HgZnO$_2$ (space group I-42d, No. 122), (110) face, slab thickness = 8.8 Å by vdW-DF3-opt1 (remark: doubtful: it includes the strain energy of another functional's geometry) → surface energy per unit area 0.67 J/m²
YbNiGa (space group Pnma), (001) surface, 11.0 Å film by HSE (remark: doubtful: it includes the strain energy of another functional's geometry) → surface energy per unit area 1.10 J/m²
NbNi2Sn (space group Fm-3m), (110) surface, 8.7 Å film by HSE12s (remark: doubtful: it includes the strain energy of another functional's geometry) → surface energy per unit area 1.82 J/m²
Mn3Co4Ga (space group I4/mmm), (100) surface, 6.0 Å film by HSE (remark: doubtful: it includes the strain energy of another functional's geometry) → surface energy per unit area 1.31 J/m²
La$_2$Pd$_6$P (space group R-3m, No. 166), (0001) face, slab thickness = 17.0 Å by optB88-vdW (remark: doubtful: it includes the strain energy of another functional's geometry) → surface energy per unit area 1.22 J/m²
WIr2Al (space group P4/mmm), (110) surface, 10.0 Å film by r²SCAN → surface energy per unit area 3.08 J/m²
ScZrSnC (space group P6$_3$mc, No. 186), (11-20) face, slab thickness = 8.3 Å by GGA-PBEsol → surface energy per unit area 2.00 J/m²
ZrIrAs (space group P-6m2, No. 187), (11-20) face, slab thickness = 4.3 Å by GGA-PBEsol → surface energy per unit area 1.87 J/m²
Fe$_2$Pt$_2$Ni$_5$ (space group C2/m, No. 12), (001) face, slab thickness = 12.5 Å by r²SCAN+rVV10 (remark: doubtful: it includes the strain energy of another functional's geometry) → surface energy per unit area 2.06 J/m²
Mn$_2$Ga$_2$Sn (space group P-3m1, No. 164), (10-10) face, slab thickness = 11.3 Å by DFT-LDA (remark: doubtful: it includes the strain energy of another functional's geometry) → surface energy per unit area 1.77 J/m²
LaZn$_2$In (space group Pmma, No. 51), (001) face, slab thickness = 23.0 Å by DFT-LDA (remark: doubtful: it includes the strain energy of another functional's geometry) → surface energy per unit area 0.77 J/m²
MgLaCu$_2$Ga$_2$ (space group P-3m1, No. 164), (10-10) face, slab thickness = 11.0 Å by r²SCAN → surface energy per unit area 1.44 J/m²
BaPtZn$_3$ (space group Cmc2$_1$, No. 36), (010) face, slab thickness = 12.0 Å by HSE (remark: doubtful: it includes the strain energy of another functional's geometry) → surface energy per unit area 0.52 J/m²
GaAlAsSb (space group Pmm2, No. 25), (100) face, slab thickness = 18.8 Å by HISS (remark: doubtful: it includes the strain energy of another functional's geometry) → surface energy per unit area 0.71 J/m²
K$_2$Li$_3$Br$_5$ (space group C2/m, No. 12), (010) face, slab thickness = 4.2 Å by MACE-MPA-0 (machine-learned potential) → surface energy per unit area 0.15 J/m²
Ta4WMo5 (space group P4/mmm), (110) surface, 6.8 Å film by MACE-MPA-0 (machine-learned potential) → surface energy per unit area 2.84 J/m²
In$_2$AlAs$_3$ (space group C2, No. 5), (100) face, slab thickness = 12.6 Å by r²SCAN+D3(BJ) → surface energy per unit area 0.83 J/m²
NbMoSi (space group Pnma), (001) surface, 12.0 Å film by SCAN+rVV10 (remark: doubtful: it includes the strain energy of another functional's geometry) → surface energy per unit area 2.79 J/m²
Pb$_2$SSe (space group I4$_1$/amd, No. 141), (110) face, slab thickness = 8.5 Å by HSEsol (remark: doubtful: it includes the strain energy of another functional's geometry) → surface energy per unit area 0.32 J/m²
Pt$_3$Cu$_2$ (space group P-3m1, No. 164), (10-10) face, slab thickness = 4.7 Å by HISS (remark: doubtful: it includes the strain energy of another functional's geometry) → surface energy per unit area 2.19 J/m²
TiMo$_6$ (space group Fmmm, No. 69), (001) face, slab thickness = 15.4 Å by GGA-PBEsol → surface energy per unit area 3.16 J/m²
BaLaNiRuO$_6$ (space group I-4, No. 82), (100) face, slab thickness = 11.1 Å by PET-OMat-S (machine-learned potential) → surface energy per unit area 0.90 J/m²
SrAuZn3 (space group I4mm), (100) surface, 4.3 Å film by GGA-PBEsol → surface energy per unit area 0.89 J/m²
PtNi$_2$CuAl$_2$ (space group P4mm, No. 99), (110) face, slab thickness = 8.2 Å by r²SCAN → surface energy per unit area 1.67 J/m²